Calculations on In3Ga3N4As2 in Cm (+3% biaxial strain in the (001) plane) with DFT (PBE) yield a density of states within about 0.4 eV of the Fermi level of 0.085 states/eV per atom. Calculations on Al2PSb in R3m (at 6 GPa) with DFT-LDA yield a calculated smallest direct gap of 0.542 eV. Calculations on PdCr2RuP4 in P-3m1 (-2.4% biaxial strain in the (0001) plane) with DFT (PBE) yield a density of states within about 0.2 eV of the Fermi level of 0.516 states/eV per atom, an energy relative to the unstrained cell of 4.241 meV/atom and a mean in-plane stress, positive in tension of -1.486 GPa. Calculations on TaSSe in P-6m2 with PW91 yield a density of states within about 0.2 eV of the Fermi level of 0.793 states/eV per atom.